DFT (PBEsol) run on orthorhombic TiZrPb2O6 (Amm2) finished: formation energy from the elements = -2.47 eV per atom
DFT (PBEsol) run on MgZn5O6 (P3m1), -3% biaxial strain in the (10-10) plane finished: calculated direct band gap = 0.912 eV
SevenNet-l3i5 (machine-learned potential) run on tetragonal BiKF6 (P4_2/mcm) finished: min. optical phonon freq. at Γ (imag. as negative) = -34.40 cm⁻¹
DFT (PBE) run on tetragonal Al2Ru (I4/mmm) finished: unit cell dimension a = 3.150 Å, c = 8.469 Å, mass density = 6.128 g cm⁻³, average distance from each atom to its closest neighbor = 2.605 Å, minimum distance from Al to its nearest neighbors = 2.605 Å, longest Al–neighbour distance in the first coordination sphere = 3.150 Å [measured: Al2Ru (Fddd): density = 6.206 g/cm³ (X-ray)]